DFT-r2SCAN gives NbZn<sub>3</sub>Ga<sub>3</sub> [R-3m] a mean atoms-in-molecules (AIM) basin volume for Nb of 15.4 Å^3, a mean atoms-in-molecules (AIM) basin volume for Zn of 16.3 Å^3 and a mean atoms-in-molecules (AIM) basin volume for Ga of 17.6 Å^3.
r²SCAN+rVV10 gives B<sub>2</sub>H<sub>6</sub> [P2<sub>1</sub>/c] a mean atoms-in-molecules (AIM) basin volume for B of 3.5 Å^3 and a mean atoms-in-molecules (AIM) basin volume for H of 10.5 Å^3.
DFT-r2SCAN predicts that SrCr6Ge6 [Amm2] has a mean atoms-in-molecules (AIM) basin volume for Sr of 16.3 Å^3, a mean atoms-in-molecules (AIM) basin volume for Cr of 12.8 Å^3 and a mean atoms-in-molecules (AIM) basin volume for Ge of 20.5 Å^3.
DFT-r2SCAN gives Mn<sub>3</sub>Pd<sub>12</sub>Ga [P4/mmm] a mean atoms-in-molecules (AIM) basin volume for Mn of 10.8 Å^3, a mean atoms-in-molecules (AIM) basin volume for Pd of 16.0 Å^3 and a mean atoms-in-molecules (AIM) basin volume for Ga of 11.9 Å^3.
r²SCAN+rVV10 predicts that C<sub>17</sub>H<sub>11</sub>Cl<sub>2</sub>N<sub>3</sub>Zn [P-1] has a mean atoms-in-molecules (AIM) basin volume for Zn of 12.0 Å^3, a mean atoms-in-molecules (AIM) basin volume for C of 10.0 Å^3, a mean atoms-in-molecules (AIM) basin volume for N of 13.9 Å^3, a mean atoms-in-molecules (AIM) basin volume for H of 6.5 Å^3 and a mean atoms-in-molecules (AIM) basin volume for Cl of 34.3 Å^3.
r²SCAN+U gives CaNiCrO(PO<sub>4</sub>)<sub>2</sub> [Pnma] a mean atoms-in-molecules (AIM) basin volume for Ca of 12.5 Å^3, a mean atoms-in-molecules (AIM) basin volume for Ni of 8.8 Å^3, a mean atoms-in-molecules (AIM) basin volume for Cr of 7.1 Å^3, a mean atoms-in-molecules (AIM) basin volume for P of 2.8 Å^3 and a mean atoms-in-molecules (AIM) basin volume for O of 14.7 Å^3.
DFT-r2SCAN predicts that SrIr<sub>4</sub>In<sub>6</sub> [I-42m] has a mean atoms-in-molecules (AIM) basin volume for Sr of 19.3 Å^3, a mean atoms-in-molecules (AIM) basin volume for Ir of 23.7 Å^3 and a mean atoms-in-molecules (AIM) basin volume for In of 21.5 Å^3.
r²SCAN+U+rVV10 gives MnAl2I6Cl2 [C2/m] a mean atoms-in-molecules (AIM) basin volume for Mn of 13.2 Å^3, a mean atoms-in-molecules (AIM) basin volume for Al of 6.1 Å^3, a mean atoms-in-molecules (AIM) basin volume for I of 50.9 Å^3 and a mean atoms-in-molecules (AIM) basin volume for Cl of 34.4 Å^3.
r²SCAN+rVV10 predicts that Sr<sub>3</sub>GeN [Pm-3m] has a mean atoms-in-molecules (AIM) basin volume for Sr of 20.7 Å^3, a mean atoms-in-molecules (AIM) basin volume for Ge of 52.6 Å^3 and a mean atoms-in-molecules (AIM) basin volume for N of 20.1 Å^3.
DFT-r2SCAN gives Y3Pt7Ge2 [Cmmm] a mean atoms-in-molecules (AIM) basin volume for Y of 14.2 Å^3, a mean atoms-in-molecules (AIM) basin volume for Pt of 21.6 Å^3 and a mean atoms-in-molecules (AIM) basin volume for Ge of 14.3 Å^3.
DFT-r2SCAN gives Mn2Pd3Au4 [C2/m] a mean atoms-in-molecules (AIM) basin volume for Mn of 11.0 Å^3, a mean atoms-in-molecules (AIM) basin volume for Pd of 16.2 Å^3 and a mean atoms-in-molecules (AIM) basin volume for Au of 18.5 Å^3.
r²SCAN+rVV10 predicts that BaAg<sub>2</sub>ScSe<sub>4</sub> [I222] has a mean atoms-in-molecules (AIM) basin volume for Ag of 21.5 Å^3, a mean atoms-in-molecules (AIM) basin volume for Ba of 26.5 Å^3, a mean atoms-in-molecules (AIM) basin volume for Sc of 12.0 Å^3 and a mean atoms-in-molecules (AIM) basin volume for Se of 32.6 Å^3.
DFT-r2SCAN predicts that CrFe<sub>2</sub>Co [P4/mmm] has a mean atoms-in-molecules (AIM) basin volume for Cr of 10.6 Å^3, a mean atoms-in-molecules (AIM) basin volume for Fe of 11.9 Å^3 and a mean atoms-in-molecules (AIM) basin volume for Co of 12.5 Å^3.
DFT-r2SCAN gives Na<sub>2</sub>UO<sub>2</sub>(P<sub>2</sub>O<sub>7</sub>) [Pna2<sub>1</sub>] a mean atoms-in-molecules (AIM) basin volume for Na of 8.7 Å^3, a mean atoms-in-molecules (AIM) basin volume for U of 14.5 Å^3, a mean atoms-in-molecules (AIM) basin volume for P of 2.8 Å^3 and a mean atoms-in-molecules (AIM) basin volume for O of 16.6 Å^3.
DFT-r2SCAN gives Zr4NbC4 [I4/m] a mean atoms-in-molecules (AIM) basin volume for Zr of 12.9 Å^3, a mean atoms-in-molecules (AIM) basin volume for Nb of 18.1 Å^3 and a mean atoms-in-molecules (AIM) basin volume for C of 14.3 Å^3.
DFT-r2SCAN predicts that Sc10Ge3Bi3 [P-62m] has a mean atoms-in-molecules (AIM) basin volume for Sc of 14.3 Å^3, a mean atoms-in-molecules (AIM) basin volume for Ge of 33.4 Å^3 and a mean atoms-in-molecules (AIM) basin volume for Bi of 37.2 Å^3.